{"formula": "Ba₂SrAl₂SnO₉", "sg": "P3̄m1, No. 164", "xc": "rSCAN", "electronic density of states near the Fermi level (within about 0.4 eV) [states/eV per atom]": 0.704}
{"formula": "NiBiO₄", "sg": "I4₁md, No. 109", "xc": "OFR2", "electronic density of states near the Fermi level (within about 0.4 eV) [states/eV per atom]": 0.161, "degree of spin polarisation around EF [%]": 7.86, "maximum local spin moment [μB]": 0.837}
{"formula": "Ba₃Fe₂CuO₈", "sg": "Pmmm, No. 47", "xc": "WC", "electronic density of states near the Fermi level (within about 0.4 eV) [states/eV per atom]": 0.269, "degree of spin polarisation around EF [%]": -22.59, "maximum local spin moment [μB]": 3.119}
{"formula": "Zn3Sn3Se5Te", "sg": "C2/m", "xc": "PBEsol", "electronic density of states near the Fermi level (within about 0.4 eV) [states/eV per atom]": 0.258}
{"formula": "YCrGa₅", "sg": "P4/mmm, No. 123", "case": "non-spin-polarized", "xc": "r2SCAN", "electronic density of states near the Fermi level (within about 0.4 eV) [states/eV per atom]": 0.716, "ΔE vs. ferromagnetic start [meV per Cr atom]": 852.5}
{"formula": "Ga4Al4AsPSb6", "sg": "Cm", "case": "at 1.5 GPa", "xc": "MS-PBEl", "electronic density of states near the Fermi level (within about 0.4 eV) [states/eV per atom]": 0.045}
{"formula": "Mg₃CdIr₄Rh₄Al₄", "sg": "P4̄3m, No. 215", "xc": "PBEsol", "remark": "doubtful", "electronic density of states near the Fermi level (within about 0.4 eV) [states/eV per atom]": 0.355}
{"formula": "P₄Te₃", "sg": "R3̄m, No. 166", "xc": "LDA", "electronic density of states near the Fermi level (within about 0.4 eV) [states/eV per atom]": 0.240}
{"formula": "RhMnNi₂Se₈", "sg": "C2/m, No. 12", "xc": "r2SCAN+rVV10", "remark": "not the ground state", "electronic density of states near the Fermi level (within about 0.4 eV) [states/eV per atom]": 0.358, "degree of spin polarisation around EF [%]": 7.77, "maximum local spin moment [μB]": 3.306}
{"formula": "W₂Pb₂S₅Se₃", "sg": "P3m1, No. 156", "case": "at a pressure of 0.5 GPa", "xc": "rev-vdW-DF2", "remark": "doubtful: this method may have relaxed the cell to another structure than the given one", "electronic density of states near the Fermi level (within about 0.4 eV) [states/eV per atom]": 0.553}
{"formula": "La₂NiSb", "sg": "Pnma, No. 62", "case": "+2% axial strain in the [001] direction", "xc": "HSEsol", "electronic density of states near the Fermi level (within about 0.4 eV) [states/eV per atom]": 0.610, "strain energy per atom [meV atom⁻¹]": 1.653, "uniaxial stress σ (positive in tension) [GPa]": 0.981}
{"formula": "Ba₃CaSn₂O₉", "sg": "P3̄m1, No. 164", "case": "(101̄0) in-plane biaxial strain of -3%, no out-of-plane cell relaxation", "xc": "PBEsol", "electronic density of states near the Fermi level (within about 0.4 eV) [states/eV per atom]": 0.807, "strain energy per atom [meV atom⁻¹]": 25.45, "average in-plane normal stress (+ tensile, − compressive) [GPa]": -9.259}
{"formula": "Cu4Sn2SeSTe4", "sg": "Cm", "xc": "LDA", "electronic density of states near the Fermi level (within about 0.4 eV) [states/eV per atom]": 0.269}
{"formula": "Pt3AuPd2Cu6", "sg": "I4mm", "case": "+1.5% biaxial strain in the (100) plane", "xc": "r2SCAN", "remark": "doubtful: the average over energy may be far from the value at the Fermi level itself, and can even change the other way", "electronic density of states near the Fermi level (within about 0.4 eV) [states/eV per atom]": 0.716}
{"formula": "Mo₂AuSe₄", "sg": "Fd3̄m, No. 227", "case": "at the lattice parameters of Cr₂AuSe₄", "xc": "r2SCAN", "electronic density of states near the Fermi level (within about 0.4 eV) [states/eV per atom]": 0.423, "degree of spin polarisation around EF [%]": 73.02, "arithmetic mean of the Voigt and Reuss shear moduli [GPa]": 10.94, "Young's modulus E in the Hill approximation [GPa]": 31.82, "elastic stiffness c11 [GPa]": 121.8, "elastic stiffness c12 [GPa]": 113.4}
{"formula": "Cr₂NiCu", "sg": "P4/mmm, No. 123", "xc": "PBEsol+SOC", "electronic density of states near the Fermi level (within about 0.4 eV) [states/eV per atom]": 1.047, "maximum local spin moment [μB]": 1.456, "maximum absolute site-resolved orbital moment m_orb [μB]": 0.007}
{"formula": "Au8In2Sb", "sg": "C2/m", "xc": "r2SCAN", "electronic density of states near the Fermi level (within about 0.4 eV) [states/eV per atom]": 0.313}
{"formula": "NbWCo₉Cu", "sg": "R3m, No. 160", "xc": "PBEsol", "electronic density of states near the Fermi level (within about 0.4 eV) [states/eV per atom]": 1.075, "degree of spin polarisation around EF [%]": -44.08, "arithmetic mean of the Voigt and Reuss shear moduli [GPa]": 108.7, "Young's modulus E in the Hill approximation [GPa]": 285.1, "elastic stiffness c11 [GPa]": 411.6, "elastic stiffness c12 [GPa]": 191.6}
{"formula": "La₃TiAl₂O₉", "sg": "P3̄m1, No. 164", "case": "at a pressure of 3 GPa", "xc": "PBEsol", "electronic density of states near the Fermi level (within about 0.4 eV) [states/eV per atom]": 0.332, "degree of spin polarisation around EF [%]": 43.80, "maximum local spin moment [μB]": 0.504}
{"formula": "Rh₂AgGe", "sg": "Fm3̄m, No. 225", "xc": "WC", "electronic density of states near the Fermi level (within about 0.4 eV) [states/eV per atom]": 0.533}
{"formula": "Sc₆Bi₂SbTe₃", "sg": "C2/m, No. 12", "xc": "HSE12s+SOC", "electronic density of states near the Fermi level (within about 0.4 eV) [states/eV per atom]": 0.465}
{"formula": "Cu₂NCl", "sg": "P6̄m2, No. 187", "xc": "r2SCAN+D3(BJ)", "electronic density of states near the Fermi level (within about 0.4 eV) [states/eV per atom]": 0.630, "degree of spin polarisation around EF [%]": -15.77, "maximum local spin moment [μB]": 0.584}
{"formula": "Ge2BiO3", "sg": "C2/m", "xc": "r2SCAN+rVV10", "electronic density of states near the Fermi level (within about 0.4 eV) [states/eV per atom]": 0.191}
{"formula": "Pt₂NiAgCo₈", "sg": "P2/m, No. 10", "case": "under uniaxial strain of +2% in the [010] direction, other dimensions fixed", "xc": "HISS", "electronic density of states near the Fermi level (within about 0.4 eV) [states/eV per atom]": 0.247, "degree of spin polarisation around EF [%]": -30.25, "maximum local spin moment [μB]": 2.430}